* gaseous IrBr(CO)2, name: bromodicarbonyliridium: PBE0-D3(BJ)//ωB97X-D3(BJ) (remark: not checked against measurements) vertical ionization energy 9.41 eV, adiabatic IP 9.24 eV, vertical electron affinity EA_v 1.68 eV, adiabatic electron affinity EA_ad 2.14 eV, VDE of the anion 2.66 eV
* gaseous SbCl2(NCO), name: dichloro(isocyanato)antimony: B2GP-PLYP-D3(BJ)//ωB97X-D3(BJ) (remark: not checked against measurements) vertical ionization energy 10.83 eV, adiabatic IP 10.19 eV, vertical electron affinity EA_v 0.43 eV, adiabatic electron affinity EA_ad 1.94 eV, VDE of the anion 3.57 eV
* gaseous SiClBr3, name: tribromochlorosilane: PBE0-D3(BJ)//ωB97X-D3(BJ) vertical ionization energy 10.40 eV, adiabatic IP 10.21 eV
* gaseous Ru(iPrCp), name: (isopropylcyclopentadienyl)ruthenium: r2SCAN-D4//ωB97X-D3(BJ) vertical ionization energy 5.54 eV
* gaseous IrFCl2, name: dichlorofluoroiridium: B2GP-PLYP-D3(BJ)//ωB97X-D3(BJ) (remark: not checked against measurements) vertical ionization energy 9.98 eV, vertical electron affinity EA_v 3.02 eV, adiabatic electron affinity EA_ad 3.27 eV, VDE of the anion 3.52 eV
* gaseous TiI2, name: titanium diiodide: B2GP-PLYP-D3(BJ)//ωB97X-D3(BJ) vertical ionization energy 8.00 eV
* gaseous Si(OH)(OEt)3, name: triethoxy(hydroxy)silane: B2GP-PLYP-D3(BJ)//ωB97X-D3(BJ) (remark: not checked against measurements) vertical ionization energy 10.07 eV, adiabatic IP 9.48 eV
* gaseous Si(OH)3(OEt), name: ethoxytrihydroxysilane: r2SCAN-D4//ωB97X-D3(BJ) (remark: not checked against measurements) vertical ionization energy 10.04 eV, adiabatic IP 9.37 eV
* gaseous MoOCl(NMe2), name: chloro(dimethylamido)oxomolybdenum: PBE0-D3(BJ)//ωB97X-D3(BJ) (remark: not checked against measurements; a ground state's spin is unsure) vertical ionization energy 7.76 eV, adiabatic IP 7.37 eV, vertical electron affinity EA_v 1.03 eV, adiabatic electron affinity EA_ad 1.23 eV
* gaseous SnMeI3, name: triiodo(methyl)tin: r2SCAN-D4//ωB97X-D3(BJ) (remark: not checked against measurements) vertical ionization energy 8.82 eV, adiabatic IP 8.77 eV, adiabatic electron affinity EA_ad 2.35 eV
* gaseous Zr(OMe)3(SMe), name: (methanethiolato)trimethoxozirconium: r2SCAN-D4//ωB97X-D3(BJ) (remark: not checked against measurements) vertical ionization energy 8.06 eV, adiabatic IP 7.75 eV
* gaseous RhMe(CO)4, name: tetracarbonyl(methyl)rhodium: PBE0-D3(BJ)//ωB97X-D3(BJ) (remark: not checked against measurements) vertical ionization energy 8.77 eV, adiabatic IP 7.84 eV
* gaseous GaMe(OMe)2, name: dimethoxo(methyl)gallium: ωB97M-V//ωB97X-D3(BJ) (remark: not checked against measurements) vertical ionization energy 9.79 eV, first adiabatic ionization energy (cation relaxes to a rearranged structure) 8.53 eV, adiabatic electron affinity EA_ad 0.28 eV, VDE of the anion 1.43 eV
* gaseous WSF4, name: tetrafluorosulfidotungsten: PBE0-D3(BJ)//ωB97X-D3(BJ) (remark: not checked against measurements) vertical ionization energy 11.63 eV, adiabatic IP 10.96 eV, vertical electron affinity EA_v 1.88 eV, adiabatic electron affinity EA_ad 2.28 eV, VDE of the anion 2.83 eV
* gaseous Hf(CF3)Cl3, name: trichloro(trifluoromethyl)hafnium: r2SCAN-D4//ωB97X-D3(BJ) (remark: not checked against measurements) vertical ionization energy 10.81 eV, first adiabatic ionization energy (cation relaxes to a rearranged structure) 9.69 eV, vertical electron affinity EA_v 1.01 eV, adiabatic electron affinity EA_ad 1.53 eV, VDE of the anion 2.47 eV
* gaseous GeCl2Br2, name: dibromodichlorogermane: CCSD(T)//ωB97X-D3(BJ) vertical ionization energy 11.10 eV
* gaseous NiF(dmap), name: (1-dimethylamino-2-propoxo)fluoronickel: ωB97M-V//ωB97X-D3(BJ) (remark: not checked against measurements; spin-contaminated) vertical ionization energy 8.97 eV
* gaseous AlH2(SiMe3), name: dihydrido(trimethylsilyl)aluminium: r2SCAN-D4//ωB97X-D3(BJ) (remark: not checked against measurements) vertical ionization energy 8.50 eV, adiabatic IP 7.67 eV, vertical electron affinity EA_v 0.61 eV, adiabatic electron affinity EA_ad 0.83 eV, VDE of the anion 1.36 eV
* gaseous CrO2Cl2, name: dichlorodioxochromium: ωB97M-V//ωB97X-D3(BJ) (remark: not checked against measurements; the double hybrid and the other functionals disagree) vertical ionization energy 12.01 eV
* gaseous TeO2, name: tellurium dioxide: CCSD(T)//ωB97X-D3(BJ) (remark: not checked against measurements) vertical ionization energy 11.17 eV, vertical electron affinity EA_v 1.88 eV, VDE of the anion 2.10 eV
* gaseous ZrH2, name: zirconium dihydride: r2SCAN-D4//ωB97X-D3(BJ) (remark: not checked against measurements) vertical ionization energy 7.21 eV, adiabatic IP 7.15 eV, vertical electron affinity EA_v 0.59 eV, adiabatic electron affinity EA_ad 0.63 eV, VDE of the anion 0.70 eV
* gaseous SnCl2(C2H4), name: dichloro(ethylene)tin: r2SCAN-D4//ωB97X-D3(BJ) (remark: not checked against measurements) vertical ionization energy 9.21 eV, adiabatic IP 8.77 eV, vertical electron affinity EA_v 0.72 eV, adiabatic electron affinity EA_ad (anion fragments into a weakly bound complex) 1.45 eV, vertical electron detachment energy of the weakly bound anionic fragment complex 1.87 eV
* gaseous HfF, name: hafnium monofluoride: ωB97M-V//ωB97X-D3(BJ) (remark: not checked against measurements; spin-contaminated) vertical ionization energy 7.24 eV, adiabatic IP 7.15 eV
* gaseous Ge(OH)(dmamp), name: (1-dimethylamino-2-methyl-2-propoxo)(hydroxo)germanium: PBE0-D3(BJ)//ωB97X-D3(BJ) (remark: not checked against measurements) vertical ionization energy 8.04 eV, adiabatic IP 7.38 eV